compound; symmetry; theory; magnetic moment per atom [μ_B/atom]
orthorhombic AlPdYb; Cmcm; r2SCAN meta-GGA; 0.00
orthorhombic LaB2C6; Amm2; r2SCAN meta-GGA; 0.00